{"formula": "BrIrSe", "sg": "P3m1", "xc": "r2SCAN+rVV10 shifted to the HSE06 gap", "theoretical absorption onset relative to the band gap [eV]": 0.12, "direct optical absorption onset E_onset at 10 μm⁻¹ [eV]": 2.48, "direct absorption coefficient at 589 nm [per μm]": 0.00, "η_max of an ideal 0.5 μm thick solar cell (direct transitions only) [%]": 15.0}
{"formula": "SnSe2", "sg": "Ibam", "xc": "r2SCAN+rVV10 shifted to the HSE06 gap", "theoretical absorption onset relative to the band gap [eV]": 0.50, "direct optical absorption onset E_onset at 10 μm⁻¹ [eV]": 2.91, "direct absorption coefficient at 589 nm [per μm]": 0.00, "η_max of an ideal 0.5 μm thick solar cell (direct transitions only) [%]": 8.1}
{"formula": "FeMnS₂", "sg": "P-4m2", "xc": "r2SCAN+rVV10 shifted to the HSE06 gap", "theoretical absorption onset relative to the band gap [eV]": 0.42, "direct optical absorption onset E_onset at 10 μm⁻¹ [eV]": 3.08, "direct absorption coefficient at 589 nm [per μm]": 0.00, "η_max of an ideal 0.5 μm thick solar cell (direct transitions only) [%]": 6.2}
{"formula": "Ge3AsP2", "sg": "C2/m", "xc": "r2SCAN+rVV10 shifted to the HSE06 gap", "theoretical absorption onset relative to the band gap [eV]": 0.47, "direct optical absorption onset E_onset at 10 μm⁻¹ [eV]": 2.40, "direct absorption coefficient at 589 nm [per μm]": 6.2, "η_max of an ideal 0.5 μm thick solar cell (direct transitions only) [%]": 21.2}
{"formula": "Ag₂BaGeS₂Se₂", "sg": "C2", "xc": "r2SCAN+rVV10 shifted to the HSE06 gap", "theoretical absorption onset relative to the band gap [eV]": 1.25, "direct optical absorption onset E_onset at 10 μm⁻¹ [eV]": 3.20, "direct absorption coefficient at 589 nm [per μm]": 0.32, "η_max of an ideal 0.5 μm thick solar cell (direct transitions only) [%]": 9.9}
{"formula": "FeNpO₆Zn₂", "sg": "P-1", "xc": "r2SCAN+U shifted to the HSE06 gap", "theoretical absorption onset relative to the band gap [eV]": 1.39, "direct optical absorption onset E_onset at 10 μm⁻¹ [eV]": 3.35, "direct absorption coefficient at 589 nm [per μm]": 0.00, "η_max of an ideal 0.5 μm thick solar cell (direct transitions only) [%]": 1.2}
{"formula": "BaBr₆Tc", "sg": "C2/m", "xc": "r2SCAN+rVV10 shifted to the HSE06 gap", "theoretical absorption onset relative to the band gap [eV]": 0.28, "direct optical absorption onset E_onset at 10 μm⁻¹ [eV]": 2.77, "direct absorption coefficient at 589 nm [per μm]": 0.00, "η_max of an ideal 0.5 μm thick solar cell (direct transitions only) [%]": 10.9}
{"formula": "CsRbSb₂Sn₂", "sg": "P3m1", "xc": "r2SCAN+rVV10 shifted to the HSE06 gap", "theoretical absorption onset relative to the band gap [eV]": 0.22, "direct optical absorption onset E_onset at 10 μm⁻¹ [eV]": 1.89, "direct absorption coefficient at 589 nm [per μm]": 23, "η_max of an ideal 0.5 μm thick solar cell (direct transitions only) [%]": 16.9}